* PtNiCo2La2 in Pmma, ordered, space group Pmma, 100% unlike pairs: PET-OMat-S (machine-learned potential) energy relative to the Pmma ordering with 0% unlike pairs -47.47 meV per atom